Computed values

| formula | system | theory | remark | result |
|---|---|---|---|---|
| thermal ALD of NiSi on Ni/Si-terminated NiSi(111) using Ni(CH2CHCH2)2, SiH4 and H2 in sequence | doses: 10 Pa for 2 s then 100 Pa for 10 s then 100 Pa for 10 s, with 5 s purges | a mean-field microkinetic model on optB88-vdW//rev-vdW-DF2 (worse than guessing on published processes) | this model missed its lab check; growth from the precursor alone may be false; the model has no sink for the precursor's carbon, so any that stays limits growth; no growth of NiSi, with solid C favoured; that may be false, as this functional puts deposition too far uphill; not yet steady | net Ni atom uptake per ALD cycle at 200 °C 0.031 atoms/nm²; net Si atom uptake per ALD cycle at 200 °C 0.031 atoms/nm² |
| thermal Ni(dmap)2/CH3CH(CH3)OH ALD process for Ni on Ni(111) | doses: 10 Pa for 2 s then 100 Pa for 10 s, with 5 s purges, dmap: 1-dimethylamino-2-propoxide | a mean-field microkinetic model on RPBE//rev-vdW-DF2 (worse than guessing on published processes) | this model missed its lab check; the model has no sink for the precursor's carbon, so any that stays limits growth; no growth of Ni; that may be false, as this functional puts deposition too far uphill | net Ni atom uptake per ALD cycle at 100 °C 0.00 atoms/nm²; net Ni atom uptake per ALD cycle at 200 °C 0.00 atoms/nm²; net Ni atom uptake per ALD cycle at 300 °C 0.00 atoms/nm²; net Ni atom uptake per ALD cycle at 400 °C 0.00 atoms/nm² |